First-principles data

* monoclinic Li7VF9 (Cm), element: V: PBEsol+U+V average U value from linear response theory 5.79 eV, average metal–ligand intersite Hubbard V from linear response 1.28 eV, d-state share of the valence band edge calculated with PBEsol+U+V 82 %
* orthorhombic Li3BaCuSe3 (Pmma): r²SCAN+rVV10 ρ_calc 4.72 g/cm³, formation energy with respect to competing phases 30 meV per atom, cohesive energy (E_coh) 3.82 eV/atom